Calculated properties

[r²SCAN+rVV10] Ni2Ge3O8 in C2/m, no. 12: formation enthalpy = -1.62 eV/atom
[PBEsol+D3(BJ)] CsRb2As in Fm-3m, no. 225: lowest zone-center optical phonon frequency (negative if imaginary) = 60.82 cm-1
[AM05] SrTaO3 in Imma: density of states N(E) averaged over approximately EF ± 0.4 eV = 0.230 states/eV per atom
[MACE-MPA-0 (machine-learned potential)] ScInS2 in R3m, no. 160: modulus of rigidity (Hill average) = 21.41 GPa, Hill Young's modulus EH = 54.14 GPa, elastic modulus C11 = 73.56 GPa, elastic modulus C12 = 22.79 GPa, elastic modulus C13 = 19.71 GPa, elastic modulus C33 = 72.98 GPa